Calculated properties

Crystal, Symmetry, Case, Functional, Remark, Result
Ta3NbC4, R-3m, -, r2SCAN, -, E_f -0.73 eV/atom
L10 PtCo, -, -, SCAN, doubtful: it includes the strain energy of another functional's geometry, alloy formation energy referenced to the Fm-3m phases of cobalt and platinum -218.1 meV atom⁻¹
Sc2Te3, "R-3c, no. 167", "(10-11) surface, thickness t = 8.9 Å", HISS, -, ionisation energy 6.01 eV
PbCa20Sb11, "Amm2, no. 38", -, LDA, -, DOS near E_F (about ±0.4 eV) 0.324 states/eV per atom
Mo4S5Se2Te, -, "neutral missing molybdenum atom (VMo) (next to 5 S and 1 Te) in a sheet, cell size N_atoms = 36", SOGGA, doubtful, work function Φ 4.98 eV
PtRhScMg, "F-43m, no. 216", "(110) surface, thickness t = 8.9 Å", r2SCAN, doubtful, DOS near E_F (about ±0.2 eV) 0.354 states/eV per atom
AlMn, "P4/mmm, no. 123", "(101) surface, thickness t = 8.5 Å", PBEsol, -, net magnetic moment μ 1.22 μ_B/atom
Zn2Ir3Y3Mg, "Amm2, no. 38", -, PBEsol, -, bulk modulus K 116 GPa
Y2PtTe, R3m, "(11-20) surface, 6.2 Å film", r²SCAN+SOC, -, work function Φ 3.31 eV
Hg3S2Se, P3m1, -, PBEsol, -, lowest Γ-point phonon frequency excluding acoustic modes (imaginary reported as negative) 20.52 1/cm
AlGa2Sc2N5, "R3m, no. 160", -, r2SCAN, -, cell length a 3.060 angstrom; c-axis length 36.88 angstrom
GaAlBN3, Cmc21, "neutral Al-on-Ga antisite, 24-atom cell", MGGAC, -, calculated maximum bandgap in the neighbourhood of the Fermi energy 4.786 eV; calculated highest occupied to lowest unoccupied eigenvalue gap 4.786 eV